DFT results

NiCoPt$_{5}$Fe$_{3}$ (space group Pm, no. 6) by GGA-PBEsol => magnetic moment 1.32 μB/atom
MnNb$_{2}$Si$_{2}$ (space group P4/mbm, no. 127) by r2SCAN+rVV10 (remark: not the ground state) => magnetic moment 0.60 μB/atom
Ni$_{8}$Co$_{4}$Fe (space group C2/m, no. 12), (100) surface, slab thickness = 11.7 Å by GGA-PBEsol => magnetic moment 1.14 μB/atom
RhMnHf$_{2}$ (space group P4/mmm, no. 123), (110) surface, slab thickness = 11.2 Å by HSE => magnetic moment 0.30 μB/atom
GaCr$_{2}$V$_{2}$Se$_{8}$ (space group Imm2, no. 44), (110) surface, slab thickness = 5.0 Å by GGA-PBEsol => magnetic moment 0.39 μB/atom
CoAuNa$_{2}$O$_{4}$ (space group Amm2, no. 38), (010) surface, slab thickness = 7.2 Å by PBEsol+U (remark: not the ground state) => magnetic moment 0.25 μB/atom
NiPtFeMo (space group I$\bar{4}$m2, no. 119), (100) surface, slab thickness = 5.4 Å by r²SCAN => magnetic moment 0.79 μB/atom
CoRh (space group P4mm, no. 99), (110) surface, slab thickness = 5.5 Å by HSE => magnetic moment 1.67 μB/atom
Ga$_{2}$IrCr (space group Fm$\bar{3}$m, no. 225), (110) surface, slab thickness = 8.5 Å by GGA-PBEsol => magnetic moment 0.82 μB/atom
FePd2O6 (space group P-31m), sheet, 2 layers by r2SCAN+rVV10 (remark: doubtful) => magnetic moment 0.44 μB/atom
Pd$_{4}$Ni$_{4}$PtFeMn$_{2}$ (space group P1, no. 1) by r2SCAN+rVV10 => magnetic moment 1.30 μB/atom
Zn$_{3}$Fe$_{3}$Nb$_{2}$Zr$_{4}$ (space group C2/m, no. 12) by vdW-DF-C09 => magnetic moment 0.20 μB/atom